DFT results

crystal; case; functional; remark; result
amorphous Al2O3 with 7.2 F per nm², with adsorbed SiCl4; adsorbed without dissociation, 0.90/nm²; r2SCAN+rVV10; "one small patch, and a learned potential made the glass; the surface is metastable, as it has a lower form"; "closest bonding distance of adsorbate Cl to surface Al 2.72 Å; largest Si-Cl bond length change upon adsorption 0.046 Å"
Ta(CH3C(CH2)CH3)Cl4 adsorbate on the Al-terminated Al3Ta(110) slab; -; rev-vdW-DF2; some starts fell apart, so it may be short-lived; "shortest interfacial Cl–Al bond, adsorbate Cl to surface Al 2.35 Å; length of the longest Ta-C bond within the adsorbed species 2.22 Å; longest C-C bond length in the adsorbate 1.52 Å; length of the longest Ta-Cl bond within the adsorbed species 2.52 Å"
AlH(CH3)2Cl/NiAl(110) with mixed Al/Ni termination; -; rev-vdW-DF2; some starts fell apart, so it may be short-lived; "shortest interfacial Cl–Al bond, adsorbate Cl to surface Al 2.42 Å; shortest interfacial H–Al bond, adsorbate H to surface Al 1.72 Å; aluminum–carbon bond length in the adsorbate 1.96 Å; aluminum–chlorine bond length in the adsorbate 2.32 Å; aluminum–hydrogen bond length in the adsorbate 1.72 Å"
atomic Cl adsorbed on Al-terminated θ-CuAl2(001) precovered with 2.7 Al per nm²; 1.46 nm² cell; rev-vdW-DF2; -; shortest interfacial Cl–Al bond, adsorbate Cl to surface Al 2.14 Å
Al(CH3)2ClF adsorbed at the Al-terminated γ-TiAl(110) surface; -; rev-vdW-DF2; -; "shortest interfacial Cl–Al bond, adsorbate Cl to surface Al 2.42 Å; shortest interfacial F–Al bond, adsorbate F to surface Al 1.85 Å; length of the longest Al-C bond within the adsorbed species 1.96 Å; aluminum–chlorine bond length in the adsorbate 2.32 Å; aluminum–fluorine bond length in the adsorbate 1.82 Å"